compound & case & method & mean length of its O-Al bonds to the surface (before the kick) [Å] & Bader partial charge on the recoil oxygen atom before it is kicked [e] & mean partial charge from Bader analysis on the aluminum attached to it before momentum transfer [e] \\
\hline
bare α-Al2O3(0001) & recoil ejection of O from the surface, kick 25° from the outward normal at a random open azimuth to the O atom, which has 3 O-Al bonds to the surface and lies 0.14 Å below the highest atom, 1.37 nm² cell at 0 K & DFT-r2SCAN & 1.79 & -1.64 & 2.49 \\